Simulation summary

r2SCAN+rVV10 gives the etch step (*Ge)(*Si)(*SiCl)SiCl + HCl(g) → (*Si)(*SiCl)SiCl2 + *GeH (HCl breaking the Si-Ge back bond; Ge in place of one of the site's Si neighbours) on Cl/Si(100)-(2×1) with Cl-Si-Si-Cl dimers (1.18 nm² supercell) a zero-point energy term ΔZPE in the reaction barrier from the adsorbed state of -0.05 eV, a vibrational zero-point correction to the saddle-point energy relative to the infinitely separated reactants of -0.03 eV, a ΔZPE_ads (before reaction) of 0.02 eV and a change in zero-point energy from the separated reactants to the product of 0.05 eV.